Simulation summary

Calculations on a Mo_W center in tetragonal Co2WSi3 (P-4m2) (1 in 4) with rSCAN yield a calculated energy gap between occupied and unoccupied states of 0.165 eV.
With DFT-HSE06, we obtain for Mg substituting for Ti in Ti3Al (P63/mmc) (1 in 18) a calculated energy gap between occupied and unoccupied states of 0.000 eV.
With revM11, we obtain for W substituting for Cu in CuBC4N4 (P-43m) (1 in 4) a calculated energy gap between occupied and unoccupied states of 0.000 eV, a total magnetic moment per cell of 1 μB and a maximum site-projected spin moment of 0.220 μB.
With r2SCAN50, we obtain for Han purple (BaCuSi2O6) (I4/mmm) a calculated energy gap between occupied and unoccupied states of 8.487 eV and a maximum site-projected spin moment of 0.824 μB.
With HSEsol, we obtain for a Zn_Hg center (site 5 of 5) in monoclinic CdHg5STe5 (Cm) (1 in 15) a calculated energy gap between occupied and unoccupied states of 0.143 eV.
With DFT-HSE06, we obtain for Ba substituting for Ca in Sr5Ca (Pmmn) (1 in 4) a calculated energy gap between occupied and unoccupied states of 0.000 eV.
With BEEF-vdW, we obtain for hexagonal WSi2 (P6222) a calculated energy gap between occupied and unoccupied states of 0.030 eV.
Calculations on a neutral Al_i center in orthorhombic Ga4Al3As7 (Imm2) (28-atom cell) with DFT-r2SCAN yield a calculated energy gap between occupied and unoccupied states of 0.000 eV.
With r2SCAN+D3(BJ), we obtain for an As_Cu center (site 1 of 2) in kesterite Cu2ZnSnSe4 (1 in 8) a calculated energy gap between occupied and unoccupied states of 0.000 eV.
With DFT (LDA), we obtain for Bi substituting for S in GeS2 (I-42d) (1 in 20) a calculated energy gap between occupied and unoccupied states of 0.207 eV.
Calculations on K2NiF4-type Rb2NiF4 with DD-RSH-CAM yield a calculated energy gap between occupied and unoccupied states of 10.43 eV and a maximum site-projected spin moment of 1.873 μB.
Calculations on a Cd_In center in orthorhombic Ti2Pd2InSb (Fdd2) (1 in 4) with HLE16 yield a calculated energy gap between occupied and unoccupied states of 0.000 eV.
Calculations on rhombohedral Sb4Te3 (R-3m) with SCAN+rVV10 yield a calculated energy gap between occupied and unoccupied states of 0.000 eV.
Calculations on an Ag_Sn center in cubic BaSnO3 (Pm-3m) (1 in 7) with DD-RSH-CAM yield a calculated energy gap between occupied and unoccupied states of 0.000 eV, a total magnetic moment per cell of 1 μB and a maximum site-projected spin moment of 0.608 μB.
Calculations on rhombohedral Ga8PAs4Sb3 (R3m) with DFT (LDA) yield a calculated energy gap between occupied and unoccupied states of 0.000 eV.
With DSH, we obtain for NaScBi2O6 (R3) a calculated energy gap between occupied and unoccupied states of 2.294 eV.